Computed values

Li2MgGeS4 [I-4, #82], neutral S antisite on the Ge site, 32-atom cell, from the pure elements by DFT-PBEsol => formation energy 3.5 eV
ordered Sn1.5Si2.5Ge3C [P1, #1], neutral Si vacancy (site 1 of 5), 32-atom cell, from the pure elements by LAK (remark: doubtful: it includes the strain energy of another functional's geometry) => formation energy 0.3 eV
K4RuN6O12 [R-3, #148], neutral K vacancy (site 2 of 2), 46-atom cell, from the pure elements by DFT-r2SCAN => formation energy 4.7 eV
Sc2CoAl8 [P4/mmm], neutral C interstitial, 33-atom cell, from the pure elements by DFT-HSE06 (remark: doubtful: it includes the strain energy of another functional's geometry) => formation energy 0.9 eV
Sc3Te4 [Cmmm, #65], neutral Te antisite on the Sc site (site 2 of 2), 28-atom cell, Sc-rich by DFT-HSE06 (remark: doubtful: it includes the strain energy of another functional's geometry) => formation energy 5.4 eV
TiAl7 [P2/m, #10], neutral Al antisite on the Ti site, 32-atom cell, Ti-rich by MACE-MPA-0 (machine-learned potential) => formation energy 0.7 eV
SrCa3Au4 [P4/mmm], neutral H interstitial, 32-atom cell, from the pure elements by DFT-PBEsol => formation energy -0.2 eV
KAgO2 [Pmmm, #47], neutral O vacancy, 32-atom cell, from the pure elements by SevenNet-l3i5 (machine-learned potential) => formation energy 1.1 eV
VPd14Al [P4/mmm, #123], neutral Pd vacancy (site 2 of 5), 32-atom cell, from the pure elements by DFT-r2SCAN => formation energy 1.1 eV
Ta2Nb [I4/mmm, #139], neutral Ta vacancy, 27-atom cell, Nb-rich by SevenNet-l3i5 (machine-learned potential) => formation energy 2.8 eV
ScPdP [Pnma, #62], neutral Pd antisite on the Sc site, 24-atom cell, from the pure elements by BEEF-vdW (remark: doubtful: it includes the strain energy of another functional's geometry) => formation energy 3.1 eV
CuAsO4 [I-4, #82], neutral Cu antisite on the As site, 24-atom cell, from the pure elements by DFT-HSE06 => formation energy 7.0 eV
Sr2Pd3Ge [R-3m], neutral Ge vacancy, 24-atom cell, from the pure elements by DFT-HSE06 (remark: doubtful: it includes the strain energy of another functional's geometry) => formation energy 2.3 eV
Cs3CdBr5 [I4/mcm], neutral Cs vacancy (11-fold site), 36-atom cell, from the pure elements by GAM => formation energy 4.2 eV
CdZn6Se3Te4 [R3m, #160], neutral Te vacancy (site 4 of 4), 42-atom cell, from the pure elements by DFT (LDA) (remark: doubtful: it includes the strain energy of another functional's geometry) => formation energy 3.3 eV
ordered In0.125Ga0.625Al0.25N [P3m1, #156], neutral Al self-interstitial, 48-atom cell, from the pure elements by DFT-PBEsol => formation energy 5.0 eV
Ta5WAl2C4 [P-3m1, #164], neutral Ta vacancy (site 3 of 3), 48-atom cell, from the pure elements by OFR2 (remark: doubtful: it includes the strain energy of another functional's geometry) => formation energy 4.4 eV
Rb2Ag2ZrSe2Te2 [C2, #5], neutral Rb vacancy, 36-atom cell, from the pure elements by DFT-HSE06 (remark: doubtful: it includes the strain energy of another functional's geometry) => formation energy 3.2 eV
Pt2Cu2Al [R-3m, #166], neutral Cu antisite on the Al site, 35-atom cell, from the pure elements by r2SCAN+rVV10+SOC (remark: doubtful: it includes the strain energy of another functional's geometry) => formation energy 0.0 eV
TaRu2Rh [P4/mmm], neutral Rh-on-Ta antisite, 32-atom cell, from the pure elements by DFT-PBEsol => formation energy 2.0 eV
ordered Sc0.5Ga0.125Al0.375N [Cm, #8], neutral interstitial H, 32-atom cell, from the pure elements by r2SCAN+SOC => formation energy 2.0 eV
SrCuTeO6 [P312, #149], neutral O self-interstitial, 27-atom cell, from the pure elements by DFT-HSE06 (remark: doubtful: it includes the strain energy of another functional's geometry) => formation energy -0.3 eV
Cd3ZnS3Te [P1], neutral Zn vacancy (next to 4 S), 32-atom cell, from the pure elements by PET-OMat-S+D3(BJ) (machine-learned potential) => formation energy 3.3 eV
LaTi2Rh2 [I4/mmm], neutral Ti vacancy, 25-atom cell, from the pure elements by DFT-PBEsol => formation energy 2.5 eV
HgZnC4N4Se4 [P1], neutral C vacancy, 28-atom cell, from the pure elements by PET-OMat-S (machine-learned potential) => formation energy 2.1 eV
ordered TiW0.5Mo0.5S4 [Imm2, #44], neutral S vacancy (site 1 of 4), 24-atom cell, from the pure elements by optPBE-vdW (remark: doubtful: it includes the strain energy of another functional's geometry) => formation energy 3.3 eV
Mg2Pb3S5 [C2/m], neutral S-on-Pb antisite (site 2 of 2), 40-atom cell, from the pure elements by AM05 (remark: doubtful: it includes the strain energy of another functional's geometry) => formation energy 2.2 eV
InGaAlP3 [Pm, #6], neutral In antisite on the P site (next to 1 Al, 1 Ga and 2 In), 24-atom cell, from the pure elements by vdW-DF3-opt1 (remark: doubtful: it includes the strain energy of another functional's geometry) => formation energy 2.8 eV
CaYAgS3 [P2_1/m, #11], neutral Ag vacancy, 24-atom cell, from the pure elements by DFT-r2SCAN => formation energy 0.7 eV
Sr3BiS4 [I4/mmm, #139], neutral S vacancy (next to 1 Bi and 5 Sr), 32-atom cell, from the pure elements by MACE-MPA-0 (machine-learned potential) => formation energy 2.3 eV
ordered Ta0.5Nb0.5P [C2, #5], neutral P vacancy (site 3 of 4), 36-atom cell, from the pure elements by DFT-PBEsol (remark: doubtful) => formation energy 4.4 eV
SrCaU2O8 [P2/m], neutral U vacancy (site 1 of 2), 24-atom cell, from the pure elements by DFT-PBEsol => formation energy 19.6 eV